{"formula": "Ca2Pd3Al", "sg": "R-3m", "xc": "r2SCAN meta-GGA", "shear modulus [GPa]": 37.4, "Young's modulus [GPa]": 99.0, "Poisson ratio": 0.32, "density [g/cm³]": 6.26, "hydrostatic bulk modulus [GPa]": 93.1, "universal anisotropy index": 1.0}
{"formula": "La₂Fe₂O₃S₂", "sg": "I4/mmm", "xc": "r2SCAN meta-GGA", "volume [Å³ per atom]": 16.2}
{"formula": "RbCuI₂Br₆", "sg": "P1̄", "xc": "r²SCAN+rVV10 shifted to the HSE06 gap", "refractive index at long wavelengths": 3.18, "electronic permittivity": 10.1, "refractive index at 589 nm": 1.79, "birefringence at long wavelengths": 2.503, "birefringence at 589 nm": 1.994, "onset of direct absorption at 1 per μm [eV]": 0.88}
{"formula": "ScPt₂Zn₂Ga₂", "sg": "R3̄m", "xc": "r2SCAN meta-GGA", "plasma frequency [eV]": 5.54, "rms Fermi velocity [×10⁵ m/s]": 6.32, "resistivity times mean free path [×10⁻¹⁶ Ω m²]": 11.3, "lowest plasma frequency [eV]": 3.45, "highest plasma frequency [eV]": 6.33, "resistivity times mean free path along best axis [×10⁻¹⁶ Ω m²]": 8.87}